* Al1 H1 N2 V1 (P-6m2), neutral vanadium monovacancy, 35-atom supercell, +2% in-plane biaxial strain, (0001)-oriented in the ordered crystal's frame, pure-element reservoirs: PW91 (remark: doubtful: it includes the strain energy of another functional's geometry) E_f 6.5 eV
* LiMg14Zr (Amm2), neutral Mg vacancy (site 1 of 7), 32-atom cell, from the pure elements: PBEsol E_f 0.8 eV
* molybdenum mononitride (P63/mmc), neutral C interstitial, N-rich limit, 32-atom supercell: PBE E_f 4.1 eV
* Ac3 In1 (P63/mmc), neutral Ac monovacancy, Ac-rich limit, 24-atom supercell: r2SCAN+D3(BJ) E_f 1.0 eV
* aluminum(III) oxide (R3m), neutral O monovacancy (site 1 of 3), O-rich limit, 35-atom supercell: PBEsol E_f 5.7 eV
* As2 Au1 Co1 (P-3m1), neutral As monovacancy, 36 atoms per supercell, pure elements as reference: rSCAN (remark: doubtful: it includes the strain energy of another functional's geometry) E_f 1.2 eV
* Nb2SSe3 (P-6m2), neutral S-on-Se antisite (site 1 of 3), 36-atom cell, from the pure elements: r2SCAN (remark: doubtful: it includes the strain energy of another functional's geometry) E_f -0.4 eV
* Al2 Ga2 Ge1 O8 (C2/m), neutral Ga monovacancy, 26 atoms per supercell, pure elements as reference: r2SCAN+D3(BJ)-ATM (remark: doubtful: it includes the strain energy of another functional's geometry) E_f 9.9 eV
* PdTeSe (P3m1), neutral Te vacancy, 27-atom cell, from the pure elements: r2SCAN (remark: doubtful: it includes the strain energy of another functional's geometry) E_f 1.4 eV
* Li4 Mg2 Si1 Sn1 (Cmm2), neutral Mg-on-Li antisite defect (site 1 of 5), 32 atoms per supercell, pure elements as reference: SevenNet-l3i5 (machine-learned potential) E_f 0.8 eV
* Sc4YN5 (C2/m), neutral N vacancy (next to 4 Sc and 2 Y), 50-atom cell, from the pure elements: r2SCAN+D3(BJ) (remark: doubtful: it includes the strain energy of another functional's geometry) E_f 3.9 eV
* ordered In0.5Ga0.5Se, neutral Se monovacancy (next to 3 Ga) in a sheet, in-plane strain εxx = εyy = +2%, 36 atoms per cell, elemental reference states: PBEsol E_f 3.1 eV
* In1 N3 Sc2 (P21/m), neutral In monovacancy, 24 atoms per supercell, pure elements as reference: PBEsol E_f 5.0 eV
* cubic disodium molybdate, neutral Na monovacancy, 28 atoms per supercell, pure elements as reference: PBEsol E_f 5.0 eV
* Nb1 O4 Ru1 (Cmmm), neutral Ru monovacancy, 24 atoms per supercell, pure elements as reference: MACE-MPA-0 (machine-learned potential) E_f 0.7 eV
* Bi1 Ge1 Sb3 Te7 (P3m1), neutral Te monovacancy (site 5 of 7), 36 atoms per supercell, pure elements as reference: rev-vdW-DF2 (remark: doubtful) E_f 1.9 eV
* LaRu2Si2 (I4/mmm), neutral Ru vacancy, 25-atom cell, from the pure elements: PBEsol E_f 2.6 eV
* L21 Ru2FeSn, neutral Ru monovacancy, 32 atoms per supercell, pure elements as reference: r2SCAN+rVV10 (remark: doubtful: it includes the strain energy of another functional's geometry) E_f 0.9 eV
* In2AlPAs2 (Cm), neutral Al vacancy, 30-atom cell, from the pure elements: PBEsol (remark: doubtful) E_f 3.9 eV
* S1 Se1 Sn3 Te1 (P3m1), neutral Sn monovacancy (next to 3 S and 3 Se), 24 atoms per supercell, pure elements as reference: LDA (remark: doubtful: it includes the strain energy of another functional's geometry) E_f 1.1 eV
* In1 Sb2 Sc1 Te6, neutral Te monovacancy (site 6 of 6) in a sheet, 20 atoms per supercell, pure elements as reference: PET-OMAD-S (machine-learned potential) E_f 1.2 eV
* Cd2 Mg1 O4 Zn1 (Pm), neutral Mg-on-Zn antisite defect, 32 atoms per supercell, pure elements as reference: vdW-DF-C09 (remark: doubtful: it includes the strain energy of another functional's geometry) E_f -2.4 eV
* δ-tungsten mononitride, neutral N monovacancy, W-rich limit, 36-atom supercell: MACE-MPA-0 (machine-learned potential) E_f 0.9 eV
* 2H-tungsten(IV) selenide (P63/mmc), neutral W monovacancy, W-rich limit, 24-atom supercell: r2SCAN+rVV10 E_f 5.0 eV
* Ag1 Cu1 La2 Sb4 (P-4m2), neutral Cu monovacancy, 32 atoms per supercell, pure elements as reference: PBE+D3 (remark: doubtful: it includes the strain energy of another functional's geometry) E_f 0.8 eV
* L10 PdPt (P4/mmm), neutral Pt-on-Pd antisite defect, Pt-rich limit, 32-atom supercell: r2SCAN+D3(BJ)-ATM E_f -0.1 eV
* In2AlN3 (P3m1), neutral In vacancy (site 1 of 2), 24-atom cell, from the pure elements: r2SCAN E_f 6.3 eV
* Ge1 Mg2 O6 Sn1 (R3), neutral Ge monovacancy, 40 atoms per supercell, pure elements as reference: PBEsol (remark: doubtful: it includes the strain energy of another functional's geometry) E_f 11.3 eV
* S4 Sn1 Sr2 (Ama2), neutral Sr monovacancy (6-fold site), 28 atoms per supercell, pure elements as reference: PBE E_f 6.9 eV
* Ta3NbC4 (I4/mmm), neutral Nb vacancy, 32-atom cell, from the pure elements: r2SCAN (remark: doubtful) E_f 4.0 eV
* Mo4 S3 Se4 Te1 (Cm), neutral Se monovacancy (site 4 of 4), 24 atoms per supercell, pure elements as reference: PBE+D3(BJ) E_f 3.1 eV
* TaNbS3Se (P3m1), neutral Nb vacancy, 24-atom cell, from the pure elements: LDA (remark: doubtful: it includes the strain energy of another functional's geometry) E_f 6.0 eV